Q: What does HISS give for an oxygen-site vacancy (VO) in hexagonal La2O3 in P-3m1, trigonal (on the O site with 4 La neighbours at a mean 2.39 Å, net spin 1 μB at charge -1 and 2 μB at charge -2, in a metastable form at charge -1) (remark: one charge is never the lowest (negative U); the spin is unsure)?
A: The mass-weighted displacement ΔQ between charge states -1 and -2 is 2.77 amu^½ Å and the maximum atomic displacement between charge states -1 and -2 is 0.18 Å.

Task: estimate the HISS result for a substitutional vanadium impurity at the indium site in bixbyite In2O3 (on the In site with 6 O neighbours at a mean 2.19 Å, net spin 1 μB at charge +1 and 2 μB at charge 0).
Answer: mass-weighted displacement ΔQ between charge states +1 and 0 1.96 amu^½ Å and maximum atomic displacement between charge states +1 and 0 0.23 Å